First-principles data

At the r2SCAN meta-GGA level, an In atom (bonded to 5 O; 3.91 Å from the defect) at interstitial H (charge -1; as H on metal; nearest metals Zn at 1.6 Å, In at 2.0 Å, Zn at 2.5 Å, Zn at 2.5 Å and Ga at 3.0 Å) in a-InGaZnO4 (remark: not checked against measurements; a learned potential made the glass; usually not the lowest form at this charge; without the cell's charged background, about 0.2 eV higher per unit of positive charge; with the core hole its sign may differ) shows an initial-state In 1s binding-energy shift (relative to its element's mean in the defect-free film) of -0.39 eV and an initial-state In 1s binding-energy shift (relative to the same atom without the defect) of -0.27 eV.